[PBEsol+SOC] CeNiZn [P-62m], (10-10) facet, 5.9 Å slab: magnetic moment = 0.24 μ_B/atom
[DFT-HSE06] V4AlSe8 [F-43m], (001) facet, 10.1 Å slab: magnetic moment = 0.54 μ_B/atom
[DFT-HSE06] Li3UO4 [I4/mmm], (100) facet, 4.4 Å slab: magnetic moment = 0.12 μ_B/atom
[mBEEF] Co3Si2Ge [P-3m1]: magnetic moment = 0.46 μ_B/atom